## Si at the Σ9 (114)[1-10] symmetric tilt grain boundary in fcc Cu, one solute atom per 1.08 nm²
RPBE results
remark: the same calculation in r2SCAN missed its lab check
segregation energy from a substitutional site in bulk Cu (negative if bound) (most stable site): -0.09 eV